Within RPBE on r²SCAN geometries, vacancy-mediated Cu diffusion in cubic TiC (titanium carbide) (space group Fm-3m) (on Ti's site, paired with a vacancy of Ti, rich limits set by the pure elements or spontaneous vacancies, ignoring other compounds) (remark: the same calculation in r2SCAN missed its lab check; a lower path may be missing; diffusion in real samples may be far faster) is found to have an activation energy of diffusion with equilibrium vacancies, Ti-rich of 6.01 eV and an activation energy of diffusion with equilibrium vacancies, C-rich of 5.51 eV. Within r²SCAN+rVV10, Pt_3 on ML 1T-HfS2 (lowest form found, including any reaction with the surface) (remark: it reacts with the surface, and a lower structure may well be missing) is found to have a minimum Pt-Pt interatomic distance in the cluster of 2.76 Å, a d_min(S_surf) of 2.33 Å, a net Bader charge of the cluster of -0.75 e, a sum of the Hirshfeld spin moments of the cluster atoms of 0.0 μ_B and a cluster–substrate binding energy excluding the relaxation of the detached cluster (positive = bound) of 8.53 eV. Within RPBE ΔSCF on r²SCAN+rVV10 geometries, a surface Mo atom (bonded to H and 10 Mo, and to C and Co of the adsorbate; 0.1 Å above the adsorbate-free surface's top heavy atom) beside intact adsorbed CoCp2 on bare Mo(110) surface (coverage 0.89 per nm²) (remark: its lab check passed, but had no case like this; partly dissociated, with a bond stretched by over 18%) is found to have a Mo 3d5/2 binding energy (referenced to the Fermi level, calibrated to one measured line) of 227.83 eV and a ΔE_B(Mo 3d5/2) relative to the substrate line of -0.07 eV. CH2C(CH)CH2O* on Ru(10-15) was studied in optB88-vdW//rev-vdW-DF2 (remark: the same calculation in rev-vdW-DF2 missed its lab check), where its formation energy relative to CH4(g), H2O(g) and H2(g) equals 2.96 eV. Within r²SCAN+rVV10 with HSE06 band edges + a hydrogenic model with r²SCAN's band mass, Ga at the Ge position (Ga_Ge) in alpha-GeTe (space group R3m) (in the growth that favours it most, with chemical potentials relative to the elements of -0.83 eV for Ga and 0 eV for Ge) (remark: not checked against measurements) is found to have an E_form at the VBM (q = 0) of 0.78 eV. Within TASK on r²SCAN geometries, Ge (Fd-3m) with Sb on 1.56% of the Ge sites (6.8×10²⁰ cm⁻³) (periodic array of neutral dopants, at the undoped r2SCAN lattice, no spin-orbit coupling, conduction band edge taken at L) (remark: the same calculation in HSE06 missed its lab check; the band edge that is followed isn't the host's outermost in this method) is found to have a calculated energy gap change of the dopant-free host with an equal number of excess electrons in a homogeneous neutralizing background of -0.012 eV. An In atom (neighbours O at 2.09, 2.11, 2.18, 2.24 and 2.31 Å; nearest metal Zn at 3.09 Å; 5.22 Å from the defect) at an O vacancy (charge +1; the missing O was bonded to 2 Ga and 2 Zn; nearest metals Ga at 1.8 Å, Ga at 1.9 Å, Zn at 2.5 Å, Zn at 2.7 Å and Zn at 3.3 Å) in amorphous In-Ga-Zn oxide (In:Ga:Zn = 1:1:4) was studied in HSE06 on r²SCAN geometries (remark: a learned potential made the glass; it may ionize in a larger cell; this form is never the stable one in HSE06), where its s-orbital spin population in the atom's PAW sphere equals 0.006 electrons, its l = 1 projected spin population in the atom's PAW augmentation sphere equals 0.002 electrons and its net spin of d character in the atom's projector augmented-wave sphere equals 0.001 electrons. the O-site N dopant in amorphous InGaZnO (In/Ga/Zn = 3/1/1) (mean over sites) was studied in HISS (remark: a learned potential made the glass; not checked against measurements, and a related check on crystals missed; a single hole may be bound too weakly), where its defect correlation energy U_eff equals 0.19 eV. Within r²SCAN molecular dynamics, one impact of a neutral 25 eV Ar atom on clean monoclinic HfO2(-111) surface (incident along the normal, on a line that passes 0.80 Å from O 1.2 Å below the top and 1.59 Å from Hf 1.2 Å below the top, slab at 0 K, depths below the host's highest atom, negative above it) (remark: one trajectory, not a mean) is found to have an E_k(projectile) at t = 1.2 fs of 25.03 eV, an E_k(projectile) at t = 7.1 fs of 25.05 eV, an E_k(projectile) at t = 13 fs of 24.89 eV, an E_k(projectile) at t = 19 fs of 23.60 eV, an E_k(projectile) at t = 25.3 fs of 17.29 eV and an E_k(projectile) at t = 33.5 fs of 4.77 eV. A Ga atom (bonded to 4 O at 1.84 to 1.89 Å) in amorphous oxide of In and Ga in the atomic ratio 1:1 (defect-free, quenched sample 2) was studied in HSE06 on r²SCAN geometries (remark: such values missed their lab check; a learned potential made the glass), where its C_Q (e²qQ/h) of ⁷¹Ga equals 10.9 MHz. The reaction AsH2* + H* → AsH* + H2(g) (elimination from an adsorbed fragment; the group's H leaves with the other site's H) at the two atoms of one dimer (Ge-AsH2 and Ge-H) on hydrogen-passivated (2×1) reconstruction of the silicon (001) surface, outside the reaction site (2.36 nm² cell) was studied in HSE06-D3(BJ)//r²SCAN+rVV10 (remark: not checked against measurements; a spin crossing wasn't calculated), where its E_a equals 1.86 eV and its overall kinetic barrier for reaction and desorption (largest cumulative climb between any state and a later one) equals 1.86 eV. Within DFT-LDA, SrHfO3 perovskite ((001) film at 0% biaxial strain, space group Pnma, pseudocubic axes a ≤ b, single domain at 0 K and fixed strain) (remark: not checked against measurements) is found to have an effective dielectric constant perpendicular to the film plane over a ±1 MV/cm field range of 27.3, a through-thickness polarization induced by a 1 MV/cm field of 2.33 μC/cm² and an electrostatic energy density stored at 1 MV/cm along the film normal of 1.17 J/cm³.